DFT results

With r2SCAN, we obtain for WZr7Hf8O32 [P1, #1] (remark: the magnetic order is undecided) a maximum atomic magnetic moment μ_max of 0.91 μ_B, a spontaneous magnetization of 0.04 T and an energy change from FM to the most stable non-FM ordering of 0.0 meV per magnetic atom.

Calculations on Sc2Mg4Co [I4/mmm] with r2SCAN yield an average volume per atom of 20.8 Å^3/atom.

With the study of a defect (r2SCAN+rVV10, against HSE06's band edges), we obtain for a substitutional phosphorus impurity at the sulfur site in NaKS3 [Cmc2_1, #36] a mid-gap defect formation energy in the most favourable chemical-potential limit of 2.23 eV.

Calculations on the (110) face of chalcopyrite SnBeP2 with r2SCAN (remark: on (110), nearest to P and Sn) yield a dissociative adsorption barrier of gas-phase H2 (r2SCAN) of 0.202 eV and a r2SCAN transition-state energy for H2 dissociation of 0.20 eV.